Simulation summary

Crystal & Space group & Functional & Result \\
\hline
C$_{24}$H$_{22}$FeN$_4$O$_2$ & No. 2 & r²SCAN+rVV10 & energy above hull 198 meV/atom; cohesive energy 5.10 eV/atom; density 1.60 g/cm³ \\
Rb$_4$N$_2$Br$_3$ & No. 15 & r²SCAN+rVV10 & volume 35 Å³/atom \\
La$_2$Cu$_4$AuSi$_3$ & No. 115 & r2SCAN & states at Fermi level with spin-orbit coupling 0.37 per eV per atom \\
KAuH$_2$F$_8$ & No. 12 & r²SCAN with spin–orbit coupling & r2SCAN gap with the coupling 2.72 eV \\
YFe$_5$Ga$_7$ & No. 44 & r2SCAN & field gradient Vzz (Y) 3.74 ×10²¹ V/m²; field gradient's asymmetry (Y) 0.45 \\
Tl$_3$Cr$_2$PuTe$_6$ & No. 12 & HSE06 & calculated band gap 0.0 eV \\
rhombohedral CsNa2GdBr6 & R3 & r²SCAN+rVV10 shifted to the HSE06 gap & refractive index at 589 nm (across c) 1.70; refractive index at 589 nm (along c) 1.71 \\
HgSnCl$_4$ & No. 15 & r²SCAN+rVV10 & electron effective mass 0.75 m_e \\